Simulation summary

PBE0@PBE predicts that 3R-tungsten disulfide [R3m, No. 160] ((0001) biaxial strain, ε = -1.5%) has a computed minimum direct energy gap of 3.365 eV. Experimentally, unstrained WS2 (3R, R3m) has a smallest direct gap of 2.06 eV (77 K, A exciton transition energy, exciton binding not added). DFT (PBEsol) predicts that monoclinic AlCu2GaO4 [P2/m, No. 10] has an effective mass of electrons of 0.57 mₑ. DFT (PBE) predicts that rhombohedral C2CuFeO6 [R-3, No. 148] has a highest spin magnetic moment among all atomic sites of 3.669 μ_B. PBE+D3(BJ) predicts that In6Ga2Se5S3 [P3m1] has a mean atomic volume of 27 Å3/atom. optB86b-vdW gives monoclinic CdPb6Se8Zn [P2/m, No. 10] (remark: doubtful: it includes the strain energy of another functional's geometry) a formation energy of -0.5 eV atom⁻¹. DFT (PBE) gives CoPt3Si4 [Pm] a density of electronic states g(E) within roughly 0.2 eV on either side of the Fermi level of 0.289 states/eV per atom, a G_VRH of 80.06 GPa and an aggregate Young's modulus Y (VRH) of 209.1 GPa. PET-MAD-S 1.6 (machine-learned potential) predicts that rhombohedral Mg2S4SeZn3 [R3m, No. 160] has a formation energy of -1.2 eV atom⁻¹. HSE06@PBE gives monoclinic Bi2Ge2STe4 [Cm, No. 8] a computed band gap of 0.4 eV. DFT (PBEsol) predicts that tetragonal Cr4N3 [I4/mmm, No. 139] (remark: doubtful) has a total magnetic moment per atom of 0.2 μB per atom. DFT (PBEsol) gives Sc2YInO6 [R3] an effective mass of electrons of 0.50 mₑ. DFT (PBE) gives YTi2Ga2Sb [P4mm] (at 2 GPa) a mean atomic volume of 20 Å3/atom. DFT (LDA) gives Zr2S3Se [P3m1] a G_VRH of 29.62 GPa, an aggregate Young's modulus Y (VRH) of 72.21 GPa, an elastic constant C11 of 141.3 GPa, an elastic constant C12 of 28.42 GPa and an elastic constant C13 of 11.08 GPa.